Simulation summary

Calculations on the reaction Zr-O-H* + Hf(NMe2)4 → Zr-O-Hf(NMe2)3* + HNMe2 (next cycle's ligand exchange; following O-H* + ZrCl4 → O-ZrCl3* + HCl and then O-ZrCl3* + H2O → O-ZrCl2(OH)* + HCl and then O-ZrCl2(OH)* + H2O → O-ZrCl(OH)2* + HCl and then O-ZrCl(OH)2* + H2O → O-Zr(OH)3* + HCl; the grafted Zr is bonded to one O and one OH of the surface) on α-cristobalite SiO2(101) terminated by 4.9 non-geminal single silanol groups per nm² (1.63 nm² cell) with HSE06-D3(BJ)//r2SCAN+rVV10 (remark: r2SCAN+rVV10 missed its lab check on barriers; a lower path may exist) yield a forward reaction barrier from the adsorbed state of 0.15 eV, a TS energy vs. separated reactants of -1.79 eV, an Eb,rev referenced to the adsorbed products of 1.01 eV and an overall kinetic barrier for reaction and desorption (largest cumulative climb between any state and a later one) of 1.41 eV.